First-principles data

| compound | system | functional | remark | Ec (intrinsic, max. path slope, forward) [MV/cm] | Ec (intrinsic, max. path slope, backward) [MV/cm] |
|---|---|---|---|---|---|
| polar Pca2₁ phase of HfO₂ with 6.25 cat.% Al and F on 3.12% of anion sites | cell relaxed to zero stress, single Hf₃₀Al₂O₆₂F₂ SQS, all units switched together through Pbcm, oxygen penetrating the cation planes | DFT (r2SCAN) | the same calculation in r2SCAN+rVV10 missed its lab check; real films switch at far lower fields | 16.5 | 14.8 |
| polar orthorhombic HfO₂ (space group Pca2_1) with 3.12% of the cations replaced by La and 3.12% by Ta | cell relaxed to zero stress, single Hf₃₀LaTaO₆₄ SQS, all units switched together through Pbcm, oxygen penetrating the cation planes | DFT (r2SCAN) | the same calculation in r2SCAN+rVV10 missed its lab check; real films switch at far lower fields | 18.6 | 19.3 |